First-principles data

Calculations on CaGa$_4$Sm (F$\bar{4}$3m, no. 216) with r2SCAN (remark: 4f levels left out) yield a theoretical bandgap of 0.00 eV.
With r2SCAN0, we obtain for CaNaP (F$\bar{4}$3m, no. 216) a theoretical bandgap of 3.43 eV.
Calculations on ordered CdGeAs$_{1.5}$P$_{0.5}$ (C2, no. 5) with r2SCAN yield a theoretical bandgap of 0.38 eV.
Calculations on Ca$_3$N$_4$SiSr (I4$_1$/a, no. 88) with HSE06 yield a theoretical bandgap of 2.38 eV.